Simulation summary

Calculations on Ag2SiS3 (space group Cc) with LDA yield a theoretical energy gap of 1.10 eV.

Calculations on Ruddlesden-Popper Ba4Zr3S10 (space group I4/mmm) (-3% uniaxial strain parallel to [110]) with HSE06 yield a theoretical energy gap of 1.14 eV.

Calculations on AgYS2 (space group R3m) with HSEsol yield a theoretical energy gap of 2.61 eV.

Calculations on BeZn3Te4 (space group P-4m2) with HSE06 yield a theoretical minimum direct energy gap of 2.623 eV.

With PBEsol, we obtain for In2AlSbAs2 (space group Imm2) an arithmetic mean of the Voigt and Reuss shear moduli of 26.87 GPa, a Hill Young's modulus E_H of 69.27 GPa, a Voigt-Reuss-Hill Poisson ratio ν_VRH of 0.289, a H_V (empirical estimate) of 4.058 GPa, a longitudinal wave speed c_L in a polycrystal of 4.196 km s⁻¹ and a shear sound speed (polycrystalline) of 2.286 km s⁻¹.

Calculations on TiTaO4 (space group P2/c) with MN15-L yield a net magnetization of 0.17 μB per atom.

Calculations on ZnAl2ZrN4 (space group Pm) with rev-vdW-DF2 (remark: doubtful: it includes the strain energy of another functional's geometry) yield a ΔE_f of -1.25 eV/atom.

With PET-OMat-S (machine-learned potential), we obtain for AuSnSb (space group F-43m) an arithmetic mean of the Voigt and Reuss shear moduli of 8.37 GPa, a Hill Young's modulus E_H of 24.14 GPa, a second-order elastic constant C11 of 88.65 GPa, a second-order elastic constant C12 of 58.16 GPa, a second-order elastic constant C44 of 5.48 GPa and a Voigt-Reuss-Hill Poisson ratio ν_VRH of 0.441.

Calculations on InGaSe2 (space group Fd-3m) with PBEsol yield a ΔE_f of -0.41 eV/atom.

With r²SCAN, we obtain for MnFe3PtNi (space group Pmm2) a near-Fermi-level density of states (DOS, window half-width ≈ 0.2 eV) of 0.451 states/eV per atom, a spin polarization near the Fermi level of -37.44 % and a largest single-site spin moment (m_max) of 3.620 Bohr magnetons.

Calculations on La4Ge2SSe (space group Cmmm) with PET-OMAD-S (machine-learned potential) yield a ΔE_f of -1.41 eV/atom.

Calculations on Pt2ZnSi2 (space group P-3m1) (external pressure of 8 GPa) with r²SCAN yield a theoretical energy gap of 0.00 eV.

With PET-MAD-S 1.6 (machine-learned potential), we obtain for Ag2ZnSiS2Te2 (space group Cm) a ΔE_f of -0.38 eV/atom.

With HSE06+BSE, we obtain for high tridymite (silicon dioxide) (strained +0.75% in shear between [11-20] and [0001]) an exciton binding energy (lowest direct state) of 1.378 eV and a refractive index at 589 nm including excitonic effects of 1.496. When unstrained SiO2 (tridymite, P63/mmc) is measured, the refractive index is 1.47 (high-temperature form). When unstrained SiO2 (α-quartz, P3121) is measured, the exciton binding energy is 0.6 eV (single crystal, approximate, absorption edge minus first exciton peak).

Calculations on C2HgN2O2 (space group Cmce) (external pressure of 3 GPa) with HSE06+D3 yield a volume of 13.8 Å3/atom.

With r²SCAN, we obtain for MgHg3S4 (space group P-43m) a second-order elastic constant C44 of 23.63 GPa, a Voigt-Reuss-Hill Poisson ratio ν_VRH of 0.377, a longitudinal wave speed c_L in a polycrystal of 3.577 km s⁻¹, a shear sound speed (polycrystalline) of 1.590 km s⁻¹ and a Debye temperature Θ_D from the average sound velocity of 182.3 K.

Calculations on BaP2O4H4 (space group Ccce) (-1% uniaxial strain parallel to [001]) with BLYP+D3(BJ) (remark: doubtful: it relaxed to a cell whose proportions differ from the given one's by over 8%) yield an electron effective mass m* of 0.59 m_e.

Calculations on PdFe (space group C2/m) with PBEsol+DMFT yield a maximum PM-phase persistent d-shell moment of 2.634 Bohr magnetons and a largest instantaneous d-shell moment m_inst of 2.829 Bohr magnetons.

Calculations on Ca2ZrPdO6 (space group Fm-3m) with LDA yield a hole effective mass (harmonic mean over directions) of 1.784 m_e.

Calculations on SeO2 (selenium(IV) oxide) (space group Pmc21) (+1.5% (100) biaxial strain) with HSE06+D3 yield a unit cell dimension a of 5.065 Å, a b of 4.570 Å, a c-axis lattice parameter of 7.919 Å, a ρ of 4.021 g/cc, a mean nearest-neighbour (NN) spacing of 1.675 Å and a maximum distance from O to its first-shell neighbors of 1.792 Å. Experiment gives unstrained SeO2 (selenolite, tetragonal, P42/mbc) a density of 4.161 g/cm³ (299 K, X-ray diffraction).

With r²SCAN, we obtain for Zr4TaN4 (space group I4/m) a ΔE_f of -1.71 eV/atom.

With HSE06+D3(BJ), we obtain for LuZnPTe (space group R-3m) a theoretical minimum direct energy gap of 0.708 eV.

With r²SCAN, we obtain for spinel zinc gallate (+1.5% biaxial strain parallel to (001), zero out-of-plane strain) a total energy per atom referenced to zero strain of 5.853 meV per atom and a direction-averaged in-plane stress σ_ip (positive for tension) of 6.034 GPa.

With PET-OMat-S (machine-learned potential), we obtain for Ga3AlN2As2 (space group Pm) a volume of 16.8 Å3/atom.